PW91 gives antifluorite Na$_{2}$Se (space group Fm$\bar{3}$m, No. 225) a harmonic mean of the directional hole effective masses of 0.782 m0. revTPSS predicts that rock-salt MgS (space group Fm-3m) has a harmonic mean of the directional hole effective masses of 0.501 m0. PBEsol predicts that rock salt CaS has a harmonic mean of the directional hole effective masses of 0.473 m0, an isotropic shear modulus μ (Hill approximation) of 42.14 GPa, a Young's modulus E in the Hill approximation of 103.0 GPa, an elastic tensor component C$_{11}$ of 139.2 GPa and an elastic tensor component C$_{12}$ of 23.12 GPa. Experimentally, unstrained GaP (cubic, F-43m) has a hole mass of 0.6 m_e. PBE predicts that GaP (-2.25% isotropic strain within the (001) plane) has a harmonic mean of the directional hole effective masses of 0.198 m0, an energy difference ΔE with respect to the unstrained lattice of 9.253 meV/atom and an average of the two in-plane principal stresses (tension taken as positive) of -3.234 GPa. WC predicts that ZrSiC2 (space group P3m1) has a harmonic mean of the directional hole effective masses of 0.362 m0. LDA gives fluorite CdF2 (space group Fm-3m) (+2.4% biaxial strain in the (001) plane) (remark: doubtful) a harmonic mean of the directional hole effective masses of 2.630 m0. r2SCAN predicts that ZrCoP (space group F$\bar{4}$3m, No. 216) has a harmonic mean of the directional hole effective masses of 1.180 m0. optB88-vdW gives HfSiC$_{2}$ (space group R3m, No. 160) (-1% [0001] uniaxial strain) (remark: doubtful) a harmonic mean of the directional hole effective masses of 1.292 m0. GLLB-SC predicts that vacancy-ordered double perovskite Cs$_{2}$SnCl$_{6}$ (+1% (001) biaxial strain, out-of-plane dimension fixed) (remark: doubtful) has a harmonic mean of the directional hole effective masses of 2.342 m0. PBEsol gives In4P3Sb (space group I-42m) (remark: doubtful: the gap is so narrow that the bands may be inverted) a harmonic mean of the directional hole effective masses of 0.054 m0. r2SCAN gives ordered Ga$_{0.5}$Al$_{0.5}$N (space group P3m1, No. 156) (-1% isotropic strain within the (11$\bar{2}$0) plane) a harmonic mean of the directional hole effective masses of 0.697 m0, an energy difference ΔE with respect to the unstrained lattice of 3.079 meV/atom and an average of the two in-plane principal stresses (tension taken as positive) of -4.325 GPa. In experiments on unstrained InP (sphalerite, F-43m), the hole mass is 0.4 m_e. SCAN predicts that InP (+1.5% [001] uniaxial strain) has a harmonic mean of the directional hole effective masses of 0.153 m0, an energy difference ΔE with respect to the unstrained lattice of 1.169 meV/atom and a σ (uniaxial, tension positive) of 1.160 GPa. PBE predicts that BeZnS2 (space group P-4m2) (-1.2% uniaxial strain along [001]) has a harmonic mean of the directional hole effective masses of 0.447 m0, an energy difference ΔE with respect to the unstrained lattice of 0.688 meV/atom and a σ (uniaxial, tension positive) of -0.998 GPa. In the lab, unstrained CdTe (zincblende, F-43m) shows a hole mass of 0.66 m_e. mBJ gives zinc-blende CdTe (space group F-43m) (+1.5% biaxial strain in the (001) plane) a harmonic mean of the directional hole effective masses of 0.298 m0. PBEsol gives zinc blende Si$_{0.5}$Ge$_{0.5}$ (space group F$\bar{4}$3m, No. 216) (+1% isotropic strain within the (001) plane) a harmonic mean of the directional hole effective masses of 0.136 m0, an isotropic shear modulus μ (Hill approximation) of 56.62 GPa, a Young's modulus E in the Hill approximation of 136.3 GPa, an energy difference ΔE with respect to the unstrained lattice of 1.936 meV/atom and an average of the two in-plane principal stresses (tension taken as positive) of 1.488 GPa. PBEsol predicts that ordered In$_{0.5}$Al$_{0.5}$P (space group P3m1, No. 156) has a harmonic mean of the directional hole effective masses of 0.296 m0, an isotropic shear modulus μ (Hill approximation) of 36.98 GPa, a Young's modulus E in the Hill approximation of 95.39 GPa, an elastic tensor component C$_{11}$ of 128.4 GPa and an elastic tensor component C$_{12}$ of 54.02 GPa.